DFT results

| Formula | Case | Theory | Remark | Result |
|---|---|---|---|---|
| (0001) face of GaN with three quarters of its outermost gallium atoms bound to OH and the remainder to H2O | C atom (in C5HF6O2, which has no bond to the surface; bonded to O and 2 C; one of 2 alike) of reacted hexafluoroacetylacetone (enol) (split into C5HF6O2 (with no bond to the surface) and H (on O)), coverage 0.95 per nm² | r2SCAN ΔSCF on r2SCAN+rVV10 geometries | not checked against measurements; the slab has an unscreened polarization field; the surface is metastable, as it has a lower form; other products may be lower | initial-state part of the C 1s shift (relative to C bonded to O and 2 C in gaseous Hhfac, a mean over 2 such atoms) -1.05 eV |
| hydroxylated h-La2O3(0001) with 10.0 OH nm⁻² | C atom (in C7H12NOZr; bonded to 3 H and N; one of 2 alike) of the adsorbed product of the step O-Zr(C5H5)(NMe2)2* + H2O → O-Zr(C5H5)(NMe2)(OH)* + HNMe2 (earlier: ZrCp(NMe2)3 binds at O-H and loses NMe2 as HNMe2), coverage 0.83 per nm² | r2SCAN ΔSCF on r2SCAN+rVV10 geometries | not checked against measurements; one of several forms of this termination; the surface is metastable, as it has a lower form; the product may have lower forms | initial-state part of the C 1s shift (relative to C bonded to 3 H and N in gaseous ZrCp(NMe2)3) -0.71 eV |